orthorhombic ordered SnS0.5Se0.5 in Pmm2, orthorhombic
functional: revPBE
remark: doubtful: it includes the strain energy of another functional's geometry
formation energy per atom: -0.35 eV per atom

AlGaAsP in Pmm2, -1.2% biaxial strain in the (010) plane
functional: PET-OMAD-S (machine-learned potential)
average volume per atom: 21.1 Å3/atom